OH-terminated m-HfO2(001) (7.6 bridging OH nm⁻²), surface Hf atom (bonded to 6 O; 1.5 Å below the adsorbate-free surface's top heavy atom) beside the adsorbed product of the step O-H* + (O)2Hf(NEtMe)2* → (O)3Hf(NEtMe)* + HNEtMe (earlier: Hf(NEtMe)4 binds at O-H and loses NEtMe as HNEtMe, then the grafted group loses NEtMe as HNEtMe to another O-H), surface coverage 0.95 nm⁻²
functional: PBEsol ΔSCF on r2SCAN+rVV10 geometries
remark: its lab check passed, but had no case like this; its calibration, in a metal, may not carry over; the product may have lower forms; less sure for a transition metal in a compound
Hf 4f7/2 BE (vs. E_vac of the adsorbate-free surface, one-point calibration to experiment): 20.58 eV